Simulation summary

O5 Si1 W1 (Amm2, No. 38)
functional: PBEsol
density: 6.074 g/cm³
mean distance to the nearest neighbour: 1.812 Å
lattice constant a: 3.643 Å
lattice constant b: 3.658 Å
lattice constant c: 11.98 Å
mean distance from the Si site to its 5 nearest neighbours: 1.822 Å